Calculated properties

WLuN3 [R3c] / DFT-PBEsol / static ε_r: 64